{"compound": "YMn4Si2", "space_group": "Cmmm", "system": "(100) surface, 9.6 Å film", "method": "optB88-vdW", "theoretical energy gap [eV]": 0.0}
{"compound": "Ti₂TaGe₆", "space_group": "C222, no. 21", "method": "DFT (PBEsol)", "volume per atom [Å3/atom]": 16}